Simulation summary

## proustite (silver orthothioarsenite), electron carriers
HSE06 + SOC results
Seebeck coefficient S at T = 300 K and doping concentration 1e+18 cm⁻³: -508 μV K⁻¹
Seebeck coefficient S at T = 300 K and doping concentration 1e+19 cm⁻³: -313 μV K⁻¹
Seebeck coefficient S at T = 300 K and doping concentration 1e+20 cm⁻³: -148 μV K⁻¹
Seebeck coefficient S at T = 300 K and doping concentration 1e+21 cm⁻³: -48 μV K⁻¹

## LaPS in #62, electron carriers
r2SCAN + SOC results
remark: The undoped crystal's own electrons and holes change the coefficient by 10 μV/K or more up to 10¹⁸ per cm³ at 600 K and up to 10¹⁹ at 900 K, and the second set's often at heavier doping and lower temperature too. Those values hang on the gap, and on giving electrons and holes the same relaxation time. r2SCAN usually makes a gap too narrow. HSE06 gives these bands a gap of 0.73 eV
Seebeck coefficient S at T = 300 K and doping concentration 1e+18 cm⁻³: -363 μV K⁻¹
Seebeck coefficient S at T = 300 K and doping concentration 1e+19 cm⁻³: -177 μV K⁻¹
Seebeck coefficient S at T = 300 K and doping concentration 1e+20 cm⁻³: -51 μV K⁻¹

## BaZnTe₂O₇ in Ama2, orthorhombic, hole-type charge carriers
HSE06 + SOC results
Seebeck coefficient S at T = 300 K and doping concentration 1e+18 cm⁻³: 632 μV K⁻¹
Seebeck coefficient S at T = 300 K and doping concentration 1e+19 cm⁻³: 434 μV K⁻¹
Seebeck coefficient S at T = 300 K and doping concentration 1e+20 cm⁻³: 240 μV K⁻¹
Seebeck coefficient S at T = 300 K and doping concentration 1e+21 cm⁻³: 81 μV K⁻¹

## ThRh$_2$ in #194, electron carriers
HSE06 + SOC results
Seebeck coefficient S at T = 300 K and doping concentration 1e+18 cm⁻³: 1 μV K⁻¹
Seebeck coefficient S at T = 300 K and doping concentration 1e+19 cm⁻³: 1 μV K⁻¹
Seebeck coefficient S at T = 300 K and doping concentration 1e+20 cm⁻³: 0 μV K⁻¹
Seebeck coefficient S at T = 300 K and doping concentration 1e+21 cm⁻³: -3 μV K⁻¹

## HfTi2Ni3PdAs4 in Pm, holes
r2SCAN + SOC results
remark: The undoped crystal's own electrons and holes change the coefficient by 10 μV/K or more up to 10²⁰ per cm³ at 300 K, up to 10²¹ at 600 K and up to 10²¹ at 900 K, and the second set's often at heavier doping and lower temperature too. Those values, of which some even have their sign reversed, hang on the overlap, and on giving electrons and holes the same relaxation time. r2SCAN can close a real gap. HSE06 gives these bands no gap
Seebeck coefficient S at T = 300 K and doping concentration 1e+18 cm⁻³: -14 μV K⁻¹
Seebeck coefficient S at T = 300 K and doping concentration 1e+19 cm⁻³: -13 μV K⁻¹
Seebeck coefficient S at T = 300 K and doping concentration 1e+20 cm⁻³: 0 μV K⁻¹
Seebeck coefficient S at T = 300 K and doping concentration 1e+21 cm⁻³: 42 μV K⁻¹

## Bi2TiO5 in Pnma, holes
r2SCAN + SOC results
Seebeck coefficient S at T = 300 K and doping concentration 1e+18 cm⁻³: 660 μV K⁻¹
Seebeck coefficient S at T = 300 K and doping concentration 1e+19 cm⁻³: 461 μV K⁻¹
Seebeck coefficient S at T = 300 K and doping concentration 1e+20 cm⁻³: 264 μV K⁻¹
Seebeck coefficient S at T = 300 K and doping concentration 1e+21 cm⁻³: 90 μV K⁻¹

## YTaO$_4$ (yttrium orthotantalate) in #14, hole transport
HSE06 + SOC results
Seebeck coefficient S at T = 300 K and doping concentration 1e+18 cm⁻³: 644 μV K⁻¹
Seebeck coefficient S at T = 300 K and doping concentration 1e+19 cm⁻³: 446 μV K⁻¹
Seebeck coefficient S at T = 300 K and doping concentration 1e+20 cm⁻³: 252 μV K⁻¹
Seebeck coefficient S at T = 300 K and doping concentration 1e+21 cm⁻³: 89 μV K⁻¹

## ordered Cd$_{0.5}$Zn$_{0.5}$Te in #156, electron carriers
r2SCAN + SOC results
Seebeck coefficient S at T = 300 K and doping concentration 1e+18 cm⁻³: -215 μV K⁻¹
Seebeck coefficient S at T = 300 K and doping concentration 1e+19 cm⁻³: -73 μV K⁻¹
Seebeck coefficient S at T = 300 K and doping concentration 1e+20 cm⁻³: -24 μV K⁻¹

## Ba$_2$Si$_5$N$_8$ in #31, hole transport
r2SCAN + SOC results
Seebeck coefficient S at T = 300 K and doping concentration 1e+18 cm⁻³: 693 μV K⁻¹
Seebeck coefficient S at T = 300 K and doping concentration 1e+19 cm⁻³: 495 μV K⁻¹
Seebeck coefficient S at T = 300 K and doping concentration 1e+20 cm⁻³: 298 μV K⁻¹
Seebeck coefficient S at T = 300 K and doping concentration 1e+21 cm⁻³: 107 μV K⁻¹

## HfPN$_3$ in #15, electron carriers
HSE06 + SOC results
Seebeck coefficient S at T = 300 K and doping concentration 1e+18 cm⁻³: -612 μV K⁻¹
Seebeck coefficient S at T = 300 K and doping concentration 1e+19 cm⁻³: -414 μV K⁻¹
Seebeck coefficient S at T = 300 K and doping concentration 1e+20 cm⁻³: -222 μV K⁻¹
Seebeck coefficient S at T = 300 K and doping concentration 1e+21 cm⁻³: -48 μV K⁻¹

## AlZrSbO$_6$ in #102, electron carriers
HSE06 + SOC results
Seebeck coefficient S at T = 300 K and doping concentration 1e+18 cm⁻³: -496 μV K⁻¹
Seebeck coefficient S at T = 300 K and doping concentration 1e+19 cm⁻³: -300 μV K⁻¹
Seebeck coefficient S at T = 300 K and doping concentration 1e+20 cm⁻³: -128 μV K⁻¹
Seebeck coefficient S at T = 300 K and doping concentration 1e+21 cm⁻³: -42 μV K⁻¹

## chalcopyrite CdSiSb$_2$, hole transport
HSE06 + SOC results
Seebeck coefficient S at T = 300 K and doping concentration 1e+18 cm⁻³: 324 μV K⁻¹
Seebeck coefficient S at T = 300 K and doping concentration 1e+19 cm⁻³: 162 μV K⁻¹
Seebeck coefficient S at T = 300 K and doping concentration 1e+20 cm⁻³: 75 μV K⁻¹

## NaAsF6 in Fm-3m, holes
HSE06 + SOC results
remark: The holes are so heavy that they may hop rather than move in bands, which the calculation assumes
Seebeck coefficient S at T = 300 K and doping concentration 1e+18 cm⁻³: 849 μV K⁻¹
Seebeck coefficient S at T = 300 K and doping concentration 1e+19 cm⁻³: 651 μV K⁻¹
Seebeck coefficient S at T = 300 K and doping concentration 1e+20 cm⁻³: 452 μV K⁻¹
Seebeck coefficient S at T = 300 K and doping concentration 1e+21 cm⁻³: 254 μV K⁻¹

## Lu$_2$Si$_2$O$_7$ (lutetium disilicate) in #96, hole transport
r2SCAN + SOC results
remark: The holes are so heavy that they may hop rather than move in bands, which the calculation assumes
Seebeck coefficient S at T = 300 K and doping concentration 1e+18 cm⁻³: 803 μV K⁻¹
Seebeck coefficient S at T = 300 K and doping concentration 1e+19 cm⁻³: 605 μV K⁻¹
Seebeck coefficient S at T = 300 K and doping concentration 1e+20 cm⁻³: 406 μV K⁻¹
Seebeck coefficient S at T = 300 K and doping concentration 1e+21 cm⁻³: 207 μV K⁻¹

## SrCuScSe$_3$ in #11, hole transport
HSE06 + SOC results
Seebeck coefficient S at T = 300 K and doping concentration 1e+18 cm⁻³: 528 μV K⁻¹
Seebeck coefficient S at T = 300 K and doping concentration 1e+19 cm⁻³: 333 μV K⁻¹
Seebeck coefficient S at T = 300 K and doping concentration 1e+20 cm⁻³: 158 μV K⁻¹
Seebeck coefficient S at T = 300 K and doping concentration 1e+21 cm⁻³: 23 μV K⁻¹

## Ba$_6$ZrS$_8$ in #225, hole transport
HSE06 + SOC results
Seebeck coefficient S at T = 300 K and doping concentration 1e+18 cm⁻³: 661 μV K⁻¹
Seebeck coefficient S at T = 300 K and doping concentration 1e+19 cm⁻³: 464 μV K⁻¹
Seebeck coefficient S at T = 300 K and doping concentration 1e+20 cm⁻³: 275 μV K⁻¹
Seebeck coefficient S at T = 300 K and doping concentration 1e+21 cm⁻³: 109 μV K⁻¹